amorphous InGaZnO4, In atom (neighbours O at 2.12, 2.16, 2.17, 2.25, 2.38 and 2.39 Å; nearest metal Zn at 3.20 Å; 4.92 Å from the defect) at an O vacancy (charge +1; the missing O was bonded to 1 Ga and 3 Zn; nearest metals Zn at 1.8 Å, Zn at 1.9 Å, Zn at 2.6 Å, Ga at 3.0 Å and In at 3.4 Å) by LAK on r²SCAN geometries (remark: not checked against measurements; a learned potential made the glass; the isotropic part lacks core polarization; this form is never the stable one in HSE06) -> A_iso(¹¹⁵In) 45.3 MHz, ¹¹⁵In HFCC (smallest-magnitude principal component) 44.8 MHz, ¹¹⁵In hyperfine coupling tensor principal component (intermediate in magnitude) 45.0 MHz, largest-magnitude principal value of the ¹¹⁵In hyperfine tensor 46.0 MHz